First-principles data

## tetragonal Ru5InSi4 in P4/mmm, no. 123
r²SCAN results
optical absorption per unit volume of a small spherical particle in water between 400 and 700 nm: 13 μm²/μm³
optical absorption per unit volume of a small spherical particle in water between 700 and 1350 nm: 9.1 μm²/μm³

## tetragonal LaRh2GeBi in P4/nmm, no. 129
r²SCAN results
optical absorption per unit volume of a small spherical particle in water between 400 and 700 nm: 19 μm²/μm³
optical absorption per unit volume of a small spherical particle in water between 700 and 1350 nm: 7.8 μm²/μm³

## orthorhombic Ca2Cu4Ga5 in Immm, no. 71
r²SCAN results
optical absorption per unit volume of a small spherical particle in water between 400 and 700 nm: 18 μm²/μm³
optical absorption per unit volume of a small spherical particle in water between 700 and 1350 nm: 4.7 μm²/μm³

## tetragonal La2Rh3GaSi4 in P-4m2, no. 115
r²SCAN results
optical absorption per unit volume of a small spherical particle in water between 400 and 700 nm: 18 μm²/μm³
optical absorption per unit volume of a small spherical particle in water between 700 and 1350 nm: 6.5 μm²/μm³

## Co3B in Cmcm
r²SCAN results
optical absorption per unit volume of a small spherical particle in water between 400 and 700 nm: 15 μm²/μm³
optical absorption per unit volume of a small spherical particle in water between 700 and 1350 nm: 5.0 μm²/μm³

## Ca2Au9Ga3 in C222
r²SCAN results
optical absorption per unit volume of a small spherical particle in water between 400 and 700 nm: 21 μm²/μm³
optical absorption per unit volume of a small spherical particle in water between 700 and 1350 nm: 3.3 μm²/μm³

## Zr2Cu7 in C2/m
r²SCAN results
optical absorption per unit volume of a small spherical particle in water between 400 and 700 nm: 17 μm²/μm³
optical absorption per unit volume of a small spherical particle in water between 700 and 1350 nm: 4.2 μm²/μm³

## orthorhombic V3Co3Pt2 in Pmmm, no. 47
r²SCAN results
optical absorption per unit volume of a small spherical particle in water between 400 and 700 nm: 8.8 μm²/μm³
optical absorption per unit volume of a small spherical particle in water between 700 and 1350 nm: 3.6 μm²/μm³

## hexagonal LaCo2Al9 in P6/mmm, no. 191
r²SCAN results
optical absorption per unit volume of a small spherical particle in water between 400 and 700 nm: 12 μm²/μm³
optical absorption per unit volume of a small spherical particle in water between 700 and 1350 nm: 2.6 μm²/μm³

## hexagonal Rh6ZnP4 in P-6m2, no. 187
r²SCAN results
optical absorption per unit volume of a small spherical particle in water between 400 and 700 nm: 11 μm²/μm³
optical absorption per unit volume of a small spherical particle in water between 700 and 1350 nm: 5.1 μm²/μm³

## cubic SrCaAgZn in F-43m, no. 216
r²SCAN results
optical absorption per unit volume of a small spherical particle in water between 400 and 700 nm: 36 μm²/μm³
optical absorption per unit volume of a small spherical particle in water between 700 and 1350 nm: 7.2 μm²/μm³

## orthorhombic Y11Zn4Al9 in Cmmm, no. 65
r²SCAN results
optical absorption per unit volume of a small spherical particle in water between 400 and 700 nm: 14 μm²/μm³
optical absorption per unit volume of a small spherical particle in water between 700 and 1350 nm: 4.7 μm²/μm³